Computed values

Q: What does RPBE give for W on the Si site at the (113) twin boundary in C54 TiSi2 (boundary solute density of one atom per 0.72 nm², a, b and c assigned from shortest to longest axis) (remark: not checked against measurements)?
A: The segregation energy from a substitutional site in bulk TiSi2 (negative if bound) (most stable site) is -1.65 eV.